DFT results

Within PET-OMAD-S (machine-learned potential), AuSn2Sb2 [Aea2, no. 41] (m/n superlattice, m = 1, n = 1) is found to have a Γ-point frequency of the computational cell's topmost phonon branch of 129.8 cm^-1. WHfO4 [Cmmm, no. 65] was studied in PET-OMAD-S (machine-learned potential), where its Γ-point frequency of the computational cell's topmost phonon branch equals 721.3 cm^-1. ordered Hf0.5Ti0.5O2 [I-4m2, no. 119] (m/n superlattice, m = 1, n = 1) was studied in DFT-PBE, where its Γ-point frequency of the computational cell's topmost phonon branch equals 660.5 cm^-1. Within PET-OMAD-S (machine-learned potential), TiSiS4 [Cmmm, no. 65] is found to have a Γ-point frequency of the computational cell's topmost phonon branch of 474.7 cm^-1. Within DFT-PBE, scandium tantalate [Cmmm, no. 65] is found to have a Γ-point frequency of the computational cell's topmost phonon branch of 791.5 cm^-1. Within MACE-MPA-0 (machine-learned potential), Hf4CN [Cmmm, no. 65] (m/n superlattice, m = 1, n = 1) is found to have a Γ-point frequency of the computational cell's topmost phonon branch of 482.6 cm^-1. anatase HfO2 [I41/amd] was studied in DFT (LDA), where its Γ-point frequency of the computational cell's topmost phonon branch equals 674.0 cm^-1. Within PBE+D3(BJ), ZnSnO2 [P4mm, no. 99] (m/n superlattice, m = 1, n = 1) is found to have a Γ-point frequency of the computational cell's topmost phonon branch of 517.9 cm^-1. Within PET-MAD-S 1.6 (machine-learned potential), ordered Mo0.5W0.5O3 [P4mm, no. 99] (m/n superlattice, m = 1, n = 1) is found to have a Γ-point frequency of the computational cell's topmost phonon branch of 988.8 cm^-1.